formula, symmetry, case, theory, result
Li5ZnSi2, "I-42d, No. 122", -, r²SCAN, ΔH_f -0.27 eV per atom
SrGa2Ge2As2, "R-3m, No. 166", -, r2SCAN+rVV10, bulk modulus K 64 GPa
(1 1 1)-oriented Zr2CuGa3 surface, "Cm, No. 8", -, r²SCAN, E_surf 1.59 J/m^2
(1 0 0)-oriented La6YS8 surface, "Fm-3m, No. 225", -, r2SCAN+rVV10, E_surf 0.77 J/m^2
Mo6O3Br8, Pm-3m, -, r²SCAN, cell volume per atom 26.4 Å^3/atom
Na2AuAs, "Cmcm, No. 63", -, HSE, calculated smallest direct gap 0.82 eV
Tl2SrSb4Si4O20, "Pc, No. 7", -, r2SCAN+rVV10, bulk modulus K 83 GPa
(1 0 0)-oriented SrThAsN surface, "F-43m, No. 216", -, r2SCAN+rVV10, E_surf 0.60 J/m^2
NiPtS2Cl2, "P-3m1, No. 164", -, HSE, calculated smallest direct gap 2.76 eV
Ag2BeSiSe4, "I-4, No. 82", -, revTPSS, magnetic moment 0.00 μ_B/atom
Li4CuAgSb2, "Pmma, No. 51", -, "r2SCAN+rVV10, with independent particles", "Im(ñ) of the film at 365 nm 2.30; n (film, λ = 365 nm) 3.23"
KBiTi2O6, "I4mm, No. 107", -, r²SCAN, cell volume per atom 13.0 Å^3/atom
Ir3Bi2S2, R-3m, -, GGA-PBEsol, electron-phonon resistivity at 300 K 30.5 uOhm cm
Zn3GeP2Se2, "I-42d, No. 122", -, r2SCAN+rVV10, bulk modulus K 77 GPa
Ag2GeO3, "P212121, No. 19", -, HSE, calculated smallest direct gap 1.33 eV
Tm5Pb2Ge2, Cmce, -, r²SCAN, shear modulus of elasticity 36 GPa; Young modulus 92 GPa
CuBe2BS4, "Pmn21, No. 31", -, DD-RSH-CAM with spin-orbit coupling, "calculated bandgap difference (lowest direct − fundamental, DD-RSH-CAM) 0.30 eV"
HgPtTe2Cl2, P3121, -, r2SCAN+rVV10, ΔH_f -0.61 eV per atom
Sr2YFeO6, "P21/c, No. 14", -, r2SCAN+U with independent particles and r2SCAN+U's gap, polarization anisotropy of the absorption onset 0.02 eV; high-frequency dielectric constant ε_∞ in the independent-particle approximation 6.91; linear absorption coefficient at a wavelength of 589 nm 21.92 per μm; theoretical maximum solar cell efficiency for a film 50 nm thick 17.7 %
GeSiB2As4O13, P1, -, HSE, ΔH_f -1.77 eV per atom
MoTeSe, P63mc, -, HSE06 with spin-orbit coupling, calculated E_g 1.08 eV
half-Heusler TaCoSn, F-43m, "(110) surface, no spin", r2SCAN+rVV10, E_surf 2.71 J/m^2
SrNi2P2, "I4/mmm, No. 139", -, r²SCAN, magnetic moment 0.00 μ_B/atom
Cu2(NH3)4SO4, I-42d, -, r2SCAN+U, bulk modulus K 27 GPa